According to r²SCAN, Ta substituting for Si at the (211) twin boundary in C11b WSi2 (substituting on the most open Si site, one solute atom per 0.85 nm²) (remark: not checked against measurements) has an impurity segregation energy with respect to a substitutional lattice site in bulk WSi<sub>2</sub> (negative if bound) of -3.10 eV. At the r²SCAN level, Cu_Si substitutional defect at the coincidence-site interface of tetragonal-phase WSi<sub>2</sub>(110) and Ta-terminated WC-structured TaN(0001) (substituting on the most compressed Si site, one solute atom per 0.71 nm², matched at 4:9 surface cells, rotated by 0.2°, TaN strained by 3.1% and 2.3%) (remark: not checked against measurements; an idealized interface, with no sites tried inside the TaN) shows an impurity segregation energy with respect to a substitutional lattice site in bulk WSi<sub>2</sub> (negative if bound) of 0.02 eV.